DFT results

At the r2SCAN+rVV10 level, a (001) slab of Ac6AgS5 (space group P4/mmm, #123) shows a specific surface energy of 0.8 J/m^2.
At the r2SCAN+rVV10 level, Au5In (space group R32, #155) shows a formation energy of -0.1 eV/atom.
According to PBEsol, a (0001) slab of Zr2Ta3C4Bi2 (space group P-3m1, #164) has a specific surface energy of 0.1 J/m^2.
At the r²SCAN level, the (100) surface of BiW2O7 (space group P2/c) shows an E_ad (intact H2, r2SCAN) of -0.08 eV.
At the HSE06 level, Cu2ZnSnO4 (space group P2/c) shows a magnetization M of 0.0 Bohr magnetons per atom.
At the r2SCAN+rVV10 level, GaSb3S6 (space group P2_1/m, #11) shows a formation energy of -0.4 eV/atom.
According to r2SCAN+rVV10, a (001) slab of Mg3Rh2Cu2CdSb4 (space group P-4m2, #115) has a specific surface energy of 1.2 J/m^2.
At the r2SCAN+rVV10 level, Y8C3N (space group R-3m, #166) shows a magnetization M of 0.1 Bohr magnetons per atom.
At the HSE06 level, Mg3CdTeSe3 (space group Cm, #8) shows a calculated E_gap of 2.8 eV.
At the r2SCAN+U ΔSCF, scaled to measurement level, BaMg2Ga2N4 (space group P4/m, #83) shows an estimated E_abs (Ce³⁺, lowest 4f→5d) of 2.24 eV.
At the r²SCAN level, Ba2La3As2S3 (space group I4/mmm, #139) shows an atomic volume of 30 Å^3/atom.
At the HSE06, as a correction to r2SCAN+U+rVV10 level, a (0001) slab of manganese selenate (MnSeO4) (space group R-3, #148) shows a HSE06 ionization potential of 9.68 eV and a HSE06 electron affinity of the most stable surface of 5.89 eV.
At the r²SCAN level, a (10-1) slab of LiMgMnIn13GaAs16 (space group P1, #1) (remark: on the InAs side of (10−1), O next to In, H to As) shows a r2SCAN H2O* dissociation barrier of 1.09 eV, a r2SCAN E_act for surface dissociation of H2O (gas-phase initial state) of 0.30 eV, an E_FS(H2O dissociation, adjacent fragments, r²SCAN) of 0.11 eV and a TS energy for H2O bond scission calculated with the r2SCAN meta-GGA of 0.3 eV.
At the r²SCAN level, Sc2HfIr2Au2 (space group I4/mmm) shows a G-modulus of 50 GPa and a Young modulus of 137 GPa.
At the r2SCAN+rVV10 level, HgCd7Te8 (space group F-43m, #216) shows a ρ of 6.01 g/cm³, an E_hull (compound itself excluded from the hull) of 2 meV per atom and a cohesive energy of 2.33 eV/atom.
At the r²SCAN level, Nb12InSnSi4C6 (space group P-6) shows an atomic volume of 15 Å^3/atom.
At the r²SCAN level, LiCa2Mg2AlN4 (space group P-1, #2) shows an atomic volume of 12 Å^3/atom.
At the r²SCAN level, a (10-14) slab of Pd4Pb (space group R-3m, #166) shows a specific surface energy of 1.2 J/m^2.
At the r²SCAN level, Lu16Zr15O52(BO3)F (space group Pm, #6) shows a magnetization M of 0.0 Bohr magnetons per atom.
Experimentally, Sb2S3 (Pnma) has a cohesive energy of 3.12 eV per atom (heats of formation). Experimentally, Sb2S3 (orthorhombic, Pnma) has a density of 4.6 g/cm³. At the r2SCAN+rVV10 level, antimony trisulfide (Sb2S3) (space group R-3m, #166) shows a ρ of 4.63 g/cm³ and a cohesive energy of 3.21 eV/atom.
At the r²SCAN level, luzonite Ga3AlAs4 (space group P-43m) shows a ρ of 4.88 g/cm³, an E_hull (compound itself excluded from the hull) of 3 meV per atom and a cohesive energy of 3.44 eV/atom.
According to r²SCAN, a (100) slab of CrTi3N4 (space group Pm-3m, #221) has a specific surface energy of 1.4 J/m^2.
At the r²SCAN level, Lu4Si6P3N17 (space group Cm) shows a ρ of 5.48 g/cm³, an E_hull (compound itself excluded from the hull) of 86 meV per atom and a cohesive energy of 5.87 eV/atom.
At the r2SCAN+rVV10 level, thortveitite-type indium disilicate shows an energy of the next band above the CBM at the same k-point, relative to the CBM of 3.61 eV, a smallest separation ΔE_min to the next band for near-edge hole states of 0.00 eV, a minimum eigenvalue of the hole effective-mass tensor of 2.49 m0, a hole effective mass in the heaviest direction of 16.05 m0, a splitting between the spin-up and spin-down valence band maxima of 0.00 eV and a splitting between the top two valence bands at the VBM of 0.41 eV.
According to r²SCAN, MoFe3Pt4 (space group P4/mmm, #123) has a largest atomic magnetic moment of 3.26 μ_B, a μ_0M_s of 0.85 T and a Fermi-level spin polarization magnitude of 30 %.
According to r²SCAN, AgTeO3 (space group R3, #146) has a magnetization M of 0.0 Bohr magnetons per atom.
At the LDA level, InGaO3 (space group Pnma) shows a G-modulus of 87 GPa and a Young modulus of 230 GPa.
At the RPBE level, the (0001) surface of Sm2Os3Zn (space group P63/mmc) (remark: on (0001), next to Os and Sm) shows a dissociative chemisorption energy of N2 with fragments on neighbouring sites at the RPBE level of -1.49 eV.
According to r2SCAN+rVV10, Cd2Zn5I12 (space group P2_1/m, #11) has a bulk modulus of 15 GPa.
At the r²SCAN level, AcInO3 (space group Pnma, #62) shows a G-modulus of 63 GPa and a Young modulus of 166 GPa.
At the PBEsol level, Li3Ir8Ge5 (space group Pm-3m, #221) shows a ρ of 15.31 g/cm³, an E_hull (compound itself excluded from the hull) of 52 meV per atom and a total density of states (TDOS) at E_F of 0.25 per eV per atom.
At the the study of a defect (r2SCAN, against HSE06's band edges, with one trapped carrier's self-interaction removed) level, the point defect Ga_Ge in BeGeN2 (space group I-42d, #122) shows a mid-gap defect formation energy in the most favourable chemical-potential limit of 0.62 eV.